Calculated properties

AgAl₄Pd₃Y₂ [P4̄m2, #115] | AM05 | DOS within ~0.4 eV of E_F: 0.611 states/eV per atom
RhCo7 [Fm-3m], Pt substituting for Rh, 1 in 4 | GGA-PBEsol | DOS within ~0.4 eV of E_F: 1.213 states/eV per atom | electron spin polarization in an energy window around E_F: -50.96 % | total spin moment m_s of the cell: 49.21 Bohr magnetons | highest spin moment of any atom: 1.834 Bohr magnetons